DFT results

crystal & space group & method & bulk modulus [GPa] \\
\hline
Y₆Ge₂SiTe₃ & C2/m, #12 & r²SCAN+rVV10 & 66 \\
Au₄Ag₅Pt & P4/mmm, #123 & DFT (r2SCAN) & 136 \\
Ga₄Sr₃Ge₂ & C2/m, #12 & DFT (r2SCAN) & 51 \\
Ni₈Co₄Fe & C2/m, #12 & DFT (r2SCAN) & 215 \\